Computed values

N12 run on MgPt5Ga (P4/mmm), neutral B interstitial, 28-atom cell, from the pure elements (remark: doubtful: it includes the strain energy of another functional's geometry) finished: defect formation energy = -0.87 eV
r2SCAN-L run on ZrPd12Bi3 (P4/mmm), neutral bismuth-site vacancy (site 2 of 2), 32-atom host supercell, chemical potentials taken from the elemental phases (remark: doubtful: it includes the strain energy of another functional's geometry) finished: defect formation energy = 1.05 eV
PET-OMat-S (machine-learned potential) run on Ta4IrCo (P4/mcc), neutral Co-on-Ir antisite, 24-atom cell, from the pure elements finished: defect formation energy = 0.47 eV
AM05 run on InGa4AlSb6 (P2), neutral indium interstitial, 24-atom host supercell, chemical potentials taken from the elemental phases (remark: doubtful: it includes the strain energy of another functional's geometry) finished: defect formation energy = 1.89 eV
HSE run on Mg6CoSn2 (P-62m), neutral antisite tin on the magnesium sublattice (8-fold site), 27-atom host supercell, chemical potentials taken from the elemental phases (remark: doubtful: it includes the strain energy of another functional's geometry) finished: defect formation energy = -1.50 eV
PET-OMat-S (machine-learned potential) run on ordered PtS0.4Se0.6Te (P3m1), neutral antisite selenium on the platinum sublattice (site 2 of 5), 60-atom host supercell, chemical potentials taken from the elemental phases (remark: doubtful: it includes the strain energy of another functional's geometry) finished: defect formation energy = 1.90 eV
HSE run on BaZnAlSi2 (I-4m2), neutral barium-site vacancy, 25-atom host supercell, chemical potentials taken from the elemental phases (remark: doubtful: it includes the strain energy of another functional's geometry) finished: defect formation energy = 2.06 eV
r2SCAN+SOC run on Ba5Ga5Si (P-6m2), neutral silicon interstitial, 33-atom host supercell, chemical potentials taken from the elemental phases (remark: doubtful: it includes the strain energy of another functional's geometry) finished: defect formation energy = 0.32 eV
LDA run on Ag4BiSb (F-43m), neutral interstitial nitrogen, 24-atom host supercell, chemical potentials taken from the elemental phases (remark: doubtful: it includes the strain energy of another functional's geometry) finished: defect formation energy = 1.75 eV
HSE run on Nb3Rh (P4/mmm), neutral Nb-on-Rh antisite, 32-atom cell, Nb-rich (remark: doubtful: it includes the strain energy of another functional's geometry) finished: defect formation energy = -0.62 eV
rVV10 run on TaW3SSe7 (Pm), neutral selenium interstitial, 24-atom host supercell, chemical potentials taken from the elemental phases (remark: doubtful: the cells may differ in a second way, such as a distortion that only some of them made, so their differences needn't come from the stated change) finished: defect formation energy = 2.97 eV
r²SCAN run on Ba2SrIn2As4 (P-1), neutral strontium-site vacancy, 36-atom host supercell, chemical potentials taken from the elemental phases finished: defect formation energy = 4.07 eV
r2SCAN+rVV10 run on ordered TiTa0.5Nb0.5Co6 (P4/mmm), neutral antisite niobium on the titanium sublattice, 32-atom host supercell, chemical potentials taken from the elemental phases (remark: doubtful: the cells may be in different spin or electronic states, so their differences needn't come from the stated change) finished: defect formation energy = 0.34 eV
GGA-PBEsol run on Pb2CdSnTe4 (R3m), neutral Pb vacancy (site 1 of 2), 32-atom cell, from the pure elements finished: defect formation energy = 1.40 eV
r2SCAN+SOC run on MgV2Ga4 (I4/mmm), neutral gallium-site vacancy, 28-atom host supercell, chemical potentials taken from the elemental phases finished: defect formation energy = 1.31 eV
GGA-PBEsol run on TaWRu6 (P4/mmm), neutral antisite tungsten on the ruthenium sublattice (next to 8 Ru, 2 Ta and 2 W), 32-atom host supercell, chemical potentials taken from the elemental phases finished: defect formation energy = 0.63 eV